* cubic Nb3Bi in Pm-3n, (321) face: DFT-r2SCAN surface formation energy 1.89 J m-2